{"compound": "V2CrGe6", "space_group": "C222", "method": "r2SCAN", "plasma frequency [eV]": 2.52, "rms Fermi velocity [×10⁵ m/s]": 3.95, "resistivity times mean free path [×10⁻¹⁶ Ω m²]": 34.1, "lowest plasma frequency [eV]": 2.32, "highest plasma frequency [eV]": 2.76, "resistivity times mean free path along best axis [×10⁻¹⁶ Ω m²]": 32.8}
{"compound": "Zn5AuPd4", "space_group": "P4/mmm, tetragonal", "method": "r2SCAN", "plasma frequency [eV]": 6.81, "rms Fermi velocity [×10⁵ m/s]": 10.4, "resistivity times mean free path [×10⁻¹⁶ Ω m²]": 11.7, "lowest plasma frequency [eV]": 6.18, "highest plasma frequency [eV]": 7.92, "resistivity times mean free path along best axis [×10⁻¹⁶ Ω m²]": 9.66}
{"compound": "SnGaRhNiLa", "space_group": "P4/nmm, tetragonal", "method": "r2SCAN", "plasma frequency [eV]": 3.80, "rms Fermi velocity [×10⁵ m/s]": 4.01, "resistivity times mean free path [×10⁻¹⁶ Ω m²]": 14.5, "lowest plasma frequency [eV]": 3.42, "highest plasma frequency [eV]": 3.97, "resistivity times mean free path along best axis [×10⁻¹⁶ Ω m²]": 12.8}
{"compound": "Ga4Ag2La3", "space_group": "C2/m, monoclinic", "method": "r2SCAN", "plasma frequency [eV]": 2.50, "rms Fermi velocity [×10⁵ m/s]": 3.26, "resistivity times mean free path [×10⁻¹⁶ Ω m²]": 27.6, "lowest plasma frequency [eV]": 2.25, "highest plasma frequency [eV]": 2.79, "resistivity times mean free path along best axis [×10⁻¹⁶ Ω m²]": 20.9}
{"compound": "Ta3HfMg2N6", "space_group": "C2/m, monoclinic", "method": "r2SCAN", "plasma frequency [eV]": 3.81, "rms Fermi velocity [×10⁵ m/s]": 4.74, "resistivity times mean free path [×10⁻¹⁶ Ω m²]": 17.6, "lowest plasma frequency [eV]": 2.64, "highest plasma frequency [eV]": 4.67, "resistivity times mean free path along best axis [×10⁻¹⁶ Ω m²]": 12.4}
{"compound": "InYLa6", "space_group": "P4/mmm, tetragonal", "method": "r2SCAN", "plasma frequency [eV]": 1.87, "rms Fermi velocity [×10⁵ m/s]": 2.20, "resistivity times mean free path [×10⁻¹⁶ Ω m²]": 33.6, "lowest plasma frequency [eV]": 1.76, "highest plasma frequency [eV]": 1.93, "resistivity times mean free path along best axis [×10⁻¹⁶ Ω m²]": 32.1}
{"compound": "Ir3Ni2Fe", "space_group": "C2/m, monoclinic", "method": "r2SCAN", "plasma frequency [eV]": 5.04, "rms Fermi velocity [×10⁵ m/s]": 3.79, "resistivity times mean free path [×10⁻¹⁶ Ω m²]": 8.55, "lowest plasma frequency [eV]": 3.33, "highest plasma frequency [eV]": 6.30, "resistivity times mean free path along best axis [×10⁻¹⁶ Ω m²]": 5.84}
{"compound": "ZnNi2Y", "space_group": "P63/mmc, hexagonal", "method": "r2SCAN", "plasma frequency [eV]": 4.46, "rms Fermi velocity [×10⁵ m/s]": 4.77, "resistivity times mean free path [×10⁻¹⁶ Ω m²]": 12.3, "lowest plasma frequency [eV]": 3.83, "highest plasma frequency [eV]": 4.75, "resistivity times mean free path along best axis [×10⁻¹⁶ Ω m²]": 11.3}
{"compound": "Ag2MgCa3", "space_group": "P4/mmm, tetragonal", "method": "r2SCAN", "plasma frequency [eV]": 5.52, "rms Fermi velocity [×10⁵ m/s]": 6.29, "resistivity times mean free path [×10⁻¹⁶ Ω m²]": 11.5, "lowest plasma frequency [eV]": 5.40, "highest plasma frequency [eV]": 5.59, "resistivity times mean free path along best axis [×10⁻¹⁶ Ω m²]": 11.2}
{"compound": "Sc6Al2ON", "space_group": "Fm-3m", "method": "r2SCAN", "plasma frequency [eV]": 3.28, "rms Fermi velocity [×10⁵ m/s]": 3.56, "resistivity times mean free path [×10⁻¹⁶ Ω m²]": 16.8}
{"compound": "Lu2Co12P7", "space_group": "P-6", "method": "r2SCAN", "plasma frequency [eV]": 1.35, "rms Fermi velocity [×10⁵ m/s]": 1.47, "resistivity times mean free path [×10⁻¹⁶ Ω m²]": 42.5, "lowest plasma frequency [eV]": 1.06, "highest plasma frequency [eV]": 1.79, "resistivity times mean free path along best axis [×10⁻¹⁶ Ω m²]": 23.1}
{"compound": "Pt2SbS6", "space_group": "C2/m, monoclinic", "method": "r2SCAN+rVV10", "plasma frequency [eV]": 1.26, "rms Fermi velocity [×10⁵ m/s]": 2.10, "resistivity times mean free path [×10⁻¹⁶ Ω m²]": 67.5, "lowest plasma frequency [eV]": 0.67, "highest plasma frequency [eV]": 1.83, "resistivity times mean free path along best axis [×10⁻¹⁶ Ω m²]": 33.0}
{"compound": "TaTi4Hf3N8", "space_group": "R-3m, rhombohedral", "method": "r2SCAN", "plasma frequency [eV]": 6.90, "rms Fermi velocity [×10⁵ m/s]": 6.93, "resistivity times mean free path [×10⁻¹⁶ Ω m²]": 7.47, "lowest plasma frequency [eV]": 6.86, "highest plasma frequency [eV]": 6.92, "resistivity times mean free path along best axis [×10⁻¹⁶ Ω m²]": 7.42}
{"compound": "GaZn2Ag8", "space_group": "C2/m, monoclinic", "method": "r2SCAN", "plasma frequency [eV]": 7.42, "rms Fermi velocity [×10⁵ m/s]": 11.8, "resistivity times mean free path [×10⁻¹⁶ Ω m²]": 10.9, "lowest plasma frequency [eV]": 6.97, "highest plasma frequency [eV]": 7.87, "resistivity times mean free path along best axis [×10⁻¹⁶ Ω m²]": 9.78}
{"compound": "Cr3CAs", "space_group": "Cmcm, orthorhombic", "method": "r2SCAN", "plasma frequency [eV]": 1.71, "rms Fermi velocity [×10⁵ m/s]": 2.17, "resistivity times mean free path [×10⁻¹⁶ Ω m²]": 38.3, "lowest plasma frequency [eV]": 1.23, "highest plasma frequency [eV]": 2.11, "resistivity times mean free path along best axis [×10⁻¹⁶ Ω m²]": 26.4}
{"compound": "FeMnPaP2", "space_group": "I-4m2, tetragonal", "method": "r2SCAN", "plasma frequency [eV]": 1.57, "rms Fermi velocity [×10⁵ m/s]": 1.83, "resistivity times mean free path [×10⁻¹⁶ Ω m²]": 37.9, "lowest plasma frequency [eV]": 1.42, "highest plasma frequency [eV]": 1.83, "resistivity times mean free path along best axis [×10⁻¹⁶ Ω m²]": 29.4}